AlB2-type TiB2, -2.4% uniaxial strain parallel to [1-100] by r²SCAN -> density of states within about 0.2 eV of the Fermi level 0.121 states/eV per atom, Drude plasma energy (mean over directions) 3.814 eV, resistivity times mean free path, ρλ (mean over directions) 22.80 10⁻¹⁶ Ω m², energy relative to the unstrained cell 10.49 meV/atom, uniaxial stress, positive in tension -16.66 GPa
B3 BeTe, +1% uniaxial strain parallel to [111] by PW91 -> hole mass (harmonic mean over directions) 0.288 m_e, energy relative to the unstrained cell 0.789 meV/atom, uniaxial stress, positive in tension 1.126 GPa
A15 SnV3 in #223 by PBEsol -> bulk modulus 179 GPa
SbPS4 in #82 by PET-MAD-S 1.6 (machine-learned potential) -> energy of formation -0.2 eV per atom